First-principles data

At the DFT-PBEsol level, the (010) LiC₂HO₂ surface [P1̄] (4.7 Å thick film) shows an electron affinity χ of 3.38 eV.
At the DFT-r2SCAN level, a (001)-oriented surface of roterbärite (CuPdBiSe₃) (20.0 Å thick film) shows an electron affinity χ of 4.53 eV.
At the optB88-vdW level, the (100) Na₂InGaSe₄ surface [I4̄] (13.4 Å thick film) shows an electron affinity χ of 4.27 eV.
At the mTASK level, a sheet of ZrTeSe₄ [P2/m] (1L nanosheet) shows an electron affinity χ of 4.16 eV.